Computed values

We ran binary-encounter-Bethe (BEB) theory on G0W0 levels//ωB97X-D3(BJ) on gaseous WH5 (name: tungsten pentahydride) (remark: not checked against measurements) and found that its total ionization cross section at an incident electron energy of 10 eV is 0.106 Å², its total ionization cross section at an incident electron energy of 12 eV is 0.440 Å², its total ionization cross section at an incident electron energy of 15 eV is 1.94 Å², its total ionization cross section at an incident electron energy of 20 eV is 4.25 Å², its total ionization cross section at an incident electron energy of 30 eV is 6.82 Å² and its total ionization cross section at an incident electron energy of 50 eV is 8.31 Å².

We ran RPBE//rev-vdW-DF2 on the surface reaction Si$_{2}$H$_{6}$* → SiH$_{3}$SiH$_{2}$* + H* over Si-terminated CoSi$_{2}$(111) with a preadsorbed cyclopentadienyl density of 2.7 per nm² (slab area 1.49 × 10⁻¹⁴ cm² per cell) (remark: not checked against measurements; the layer rearranges into a higher form than its reference, and a lower one may exist; the search may have missed a lower arrangement of the layer) and found that its reaction energy relative to isolated adsorbed species, without coadsorbate interactions is -0.40 eV.

When SiH$_{2}$Cl$_{2}$(ad) → SiH$_{2}$Cl(ad) + Cl(ad) on Ni/Si-terminated NiSi(111) precovered with PF$_{3}$ at 2.6 × 10¹⁴ cm⁻² (slab area 1.16 × 10⁻¹⁴ cm² per cell) is calculated with r2SCAN+rVV10//rev-vdW-DF2 (remark: not checked against measurements), the reaction energy relative to isolated adsorbed species, without coadsorbate interactions is -1.64 eV.

We ran harmonic transition-state theory on r2SCAN+rVV10//rev-vdW-DF2 on H$_{2}$O$_{2}$* → OOH* + H* on Mo(110) already carrying 8.9 × 10¹⁴ Cl adatoms/cm² (slab area 1.12 × 10⁻¹⁴ cm² per cell) (remark: the same calculation in rev-vdW-DF2 missed its lab check on clean surfaces' barriers; only an estimate, as no saddle converged; may be too fast, as any rise to the separated fragments isn't counted; a reactant or product has no intact minimum) and found that its decadic logarithm of the reactive sticking coefficient at 300 °C in the absence of blocking by the layer is -7.4.

When a Ga atom (bonded to 5 O; 3.69 Å from the defect) at an O vacancy (charge 0; the missing O was bonded to 2 In and 2 Zn; nearest metals In at 1.8 Å, In at 1.9 Å, Zn at 2.0 Å, Zn at 2.6 Å and Ga at 3.7 Å) in amorphous 5:1:6 indium-gallium-zinc oxide is calculated with HSE06 on r2SCAN geometries (remark: such values missed their lab check; a learned potential made the glass), the ⁷¹Ga QCC (C_Q) is -10.8 MHz.

We ran DFT (r2SCAN) on an O atom (bonded to 2 Ga and 1 Zn; 2.65 Å from the defect) at interstitial H (charge +1; as a hydroxyl; nearest metals Ga at 2.4 Å, In at 2.5 Å, Zn at 2.6 Å, Zn at 2.7 Å and In at 3.2 Å) in amorphous 2:1:3 indium-gallium-zinc oxide (remark: not checked against measurements; a learned potential made the glass; includes a lasting rearrangement of the glass; without the cell's charged background, about 0.2 eV higher per unit of positive charge; with the core hole its sign may differ) and found that its initial-state O 1s core-level binding energy shift relative to the O average in the defect-free film is -0.14 eV and its initial-state ΔBE(O 1s) vs. the same atom without the defect is 0.12 eV.

When ordered Pb-for-W substitution (1 per 16 W sites) in tungsten (Im$\bar{3}$m) (uncharged W$_{15}$Pb ordered cell, symmetry Pm-3m, pulled along [100] under uniaxial stress) is calculated with DFT (r2SCAN), the interatomic distance for the most elongated W–W neighbor pair under 0% tensile strain is 3.264 Å, the interatomic distance for the most elongated W–W neighbor pair under 1% tensile strain is 3.301 Å, the interatomic distance for the most elongated W–W neighbor pair under 2.5% tensile strain is 3.357 Å, the interatomic distance for the most elongated W–W neighbor pair under 5% tensile strain is 3.453 Å, the interatomic distance for the most elongated W–W neighbor pair under 7.5% tensile strain is 3.551 Å and the interatomic distance for the most elongated W–W neighbor pair under 10% tensile strain is 3.653 Å.

When the Ag$_\text{Hf}$ defect in monoclinic hafnium oxide (charge -2, spin 1/2, about C1 symmetry, nucleus: Hf with 7 O at 1.99 to 2.27 Å, 3.7 Å from the atom with the most spin) is calculated with PBEsol on HSE06 geometries (remark: hardly checked against measurements for such a metal; the isotropic part lacks core polarization), the ¹⁷⁷Hf Fermi contact hyperfine interaction is 14.9 MHz and the axial part (A∥ − A$_{iso}$)/2 of the ¹⁷⁷Hf hyperfine tensor is 1.33 MHz.

When the O atom (of those within 4 Å) whose 1s level changes most at an O vacancy holding one H (charge +1) in In-Ga-O in the amorphous phase (In:Ga at. ratio 3:1) is calculated with HSE06 ΔSCF on r2SCAN geometries (remark: not checked against measurements; a learned potential made the glass; some sites aren't minima in HSE06; some sites include a lasting rearrangement of the glass), the O 1s ΔBE spread (1σ over 24 sites) is 0.36 eV.

We ran ωB97M-V/C-PCM//B3LYP-D4 on the cleavage of the Ga–N bond by HF in water for the Ga(OH)$_{2}$(H$_{2}$O)-NHGa(OH)$_{2}$(H$_{2}$O) cluster model of GaN (3 extra explicit H2O, [etchant] = 1 M, incoming ligand coordinates to the metal first) (remark: this method missed its lab check; includes the metal's uptake of water; the metal may hold too few waters; forms with a further bridge, which can be much lower, were left out) and found that its first transition-state free energy referenced to the reactants at infinite separation (gallium–fluorine bond formation, 25 °C) is -5.8 kJ/mol.

When the reaction O-H* + ZnEt2 → O-ZnEt* + C2H6 (first ligand exchange) on hydroxylated wurtzite ZnO(10-10), with 3.0 terminal OH, 3.0 bridging OH and 3.0 H2O per nm² (1.34 nm² cell) is calculated with r2SCAN+rVV10, the transition-state Bader charge of the reacting H atom is 0.43 e, the transition-state Bader charge of the reacting Zn atom is 0.99 e and the transition-state Bader charge of the reacting C atom is -0.36 e.

When an O atom (bonded to 1 In, 1 Ga and 1 Zn; 1.73 Å from the defect) at an O vacancy holding two H (charge 0; as one H on metal and a hydroxyl; the missing O was bonded to 3 In; nearest metals In at 2.0 Å, In at 2.2 Å, In at 2.3 Å, Zn at 3.0 Å and In at 3.2 Å) in amorphous InGaZnO4 is calculated with HSE06 on r2SCAN geometries (remark: such values missed their lab check; a learned potential made the glass; includes a lasting rearrangement of the glass; the sign means little, as η is near 1), the C_Q(¹⁷O) is 3.85 MHz.

When the reaction Ru(CH2CHCHCH2)(PhEt)* → Ru(cyclo[C(CHCH3)CHCHCHCHCH])(CH2CHCHCH2)* + H* on Ru(0001) precovered with 7.5 O per nm² (1.59 nm² cell, PhEt: ethylbenzene) is calculated with rev-vdW-DF2, the transition-state C–H bond length for the bond being broken is 1.56 Å, the absolute value of the transition-state imaginary frequency, frozen slab is 874 cm^-1, the Bader charge on the adsorbate in the transition state (net) is 0.13 e and the ZPE correction to the forward barrier is -0.13 eV.

We ran DFT (r2SCAN) on N on O's site next to a vacancy of O in β-Ga2O3 (C2/m) (on the O site with 4 Ga neighbours at a mean 2.01 Å and the O site with 3 Ga neighbours at a mean 1.87 Å, net spin 1 μB at charge 0 and 0 μB at charge -1, in a metastable form at charge 0) (remark: one charge is never the lowest (negative U); the host also self-traps holes; from an extrapolated curve; such barriers missed their lab check, and real ones can be far lower) and found that its classical hole trapping barrier from configuration-coordinate potential energy curves, defect charge -1 before capture is 0.06 eV.

We ran hybrid DFT (HSE06) on the Cu$_\text{Y}$ defect in C-type yttrium oxide (charge +1, spin 1/2, on the Y site with 6 O at a mean 2.28 Å, about C1 symmetry, nucleus: Y with 6 O at 2.21 to 2.44 Å, 2.33 Å from the atom with the most spin) (remark: hardly checked against measurements for such a metal; the isotropic part lacks core polarization) and found that its isotropic part of the ⁸⁹Y hyperfine tensor is 6.00 MHz and its axial component b of the ⁸⁹Y hyperfine tensor (where A∥ = a + 2b) is 0.19 MHz.

We ran DFT (r2SCAN) on Nb substituting for Ti in amorphous Ti$_{38}$B$_{25}$N$_{37}$ (averaged over sites) (remark: not checked against measurements; a learned potential made the glass) and found that its substitution energy relative to bulk Nb and bulk Ti is 1.16 eV.

We ran hybrid DFT (HSE06) on F on O's site next to Ge on Zr's site in monoclinic ZrO2 (P21/c) (charge 0, spin 1/2, on the O site with 3 Zr at a mean 2.09 Å, about C1 symmetry, nucleus: Zr with 7 O at 2.06 to 2.28 Å, 3.74 Å from the atom with the most spin) (remark: this charge is never the stable one; the isotropic part lacks core polarization) and found that its ⁹¹Zr anisotropic hyperfine coupling constant b (A∥ = a + 2b) is -0.66 MHz.

When SiH$_{3}$SiH$_{2}$SiH$_{2}$ adsorbed on Si-terminated IrSi(011) (axes b < a < c) carrying 5.1 preadsorbed F per nm² (slab area 1.57 × 10⁻¹⁴ cm² per cell) is calculated with RPBE//rev-vdW-DF2 (remark: the same calculation in rev-vdW-DF2 missed its lab check on clean surfaces; an adsorbate has partly split; an adsorbed state may be short-lived), the ΔE$_{ads}$ relative to the clean surface (positive = weaker adsorption) is 0.50 eV.

When the N$_\text{As}$ defect in ordered AlSb$_{0.125}$As$_{0.875}$ (F$\bar{4}$3m) (ordered alloy, 24g site, 4 Al neighbours at a mean 2.47 Å) is calculated with r2SCAN with HSE06 band edges, the sole stable charge state is 0.00 e.

We ran DFT (r2SCAN) on the Ti$_\text{B}$ defect in c-boron arsenide (most stable configuration of each charge state) (remark: not checked against measurements) and found that its lowest principal value of the elastic dipole tensor for q = +1, E$_{F}$ = E$_{VBM}$ (positive = expansive) is -1.2 eV, its intermediate principal value of the elastic dipole tensor (positive = expansive) for charge state +1, Fermi level at the VBM is 20.1 eV and its P$_{1}$ in the +1 charge state for E$_{F}$ = E$_{v}$ (elastic dipole principal values ordered P$_{1}$ ≥ P$_{2}$ ≥ P$_{3}$, positive for dilatation of the crystal) is 20.1 eV.

When the cleavage by F⁻ with NH$_{4}$⁺ of the Si–N bond of Si(OSiH$_{3}$)(NH$_{2}$)$_{2}$–NHSiH$_{3}$, a silicon oxynitride cluster, in aqueous medium (3 more waters included explicitly, 1 mol dm⁻³ etchant with its components already associated, proceeds associatively) is calculated with LC-ωPBE-D3(BJ)/SMD//B3LYP-D4 (remark: this method missed its lab check), the complexation free energy at 25 °C (reactant complex minus separated reactants) is 20.3 kJ/mol, the first transition-state free energy referenced to the reactants at infinite separation (silicon–fluorine bond formation, 25 °C) is 45.7 kJ/mol, the Gibbs free energy at 25 °C of adduct intermediate Int1 referenced to the infinitely separated reactants is 28.3 kJ/mol, the Gibbs free energy of the second transition state (H transfer) relative to the separated reactants at 25 °C is 43.3 kJ/mol, the second-intermediate free energy referenced to the free reactants (adduct, 25 °C) is 24.2 kJ/mol and the relative Gibbs energy of TS3 (Si-N scission, 25 °C, separated reactants = 0) is 36.2 kJ/mol.

When the surface step AlH(N(CH$_{3}$)$_{3}$)* → H* + Al(N(CH$_{3}$)$_{3}$)* on Al-terminated Ni$_{2}$Al$_{3}$ (10$\bar{1}$1) is calculated with harmonic transition-state theory on RPBE//rev-vdW-DF2, the 200 °C forward rate constant, log10(k/s⁻¹) is 9.3, the 300 °C forward rate constant, log10(k/s⁻¹) is 9.9, the 400 °C forward rate constant, log10(k/s⁻¹) is 10.4 and the log10 of the site-normalized backward rate constant in s⁻¹ at unit coverages, 300 °C is 6.3.

We ran r2SCAN+rVV10 on a free-standing (-111) film of 6 cation layers cut from monoclinic (P21/c) HfO2 (with 2 H2O taken up on each face, doped with 1 Si for Hf per 44 Å² cell, dopants in the second cation layer) (remark: not checked against measurements) and found that its effective coordination number averaged over Si sites is 4.0, its mean silicon bond length ⟨d⟩ is 1.627 Å, its average Bader charge of Si is 3.22 e and its mean change in the vectors of bonds distant from the dopant sites is 0.03 Å.

We ran r2SCAN (VASP) on Sc on Au's site at the coherent twin boundary on (111) in Au (Fm-3m) (relative to its site in the bulk) (remark: not checked against measurements) and found that its site energy at 0.0 Å from the fault center (hexagonal stacking) is 0.026 eV, its segregation energy in a cubic-stacked layer 2.4 Å from the fault centre is -0.009 eV and its segregation energy in a cubic-stacked layer 4.8 Å from the fault centre is -0.005 eV.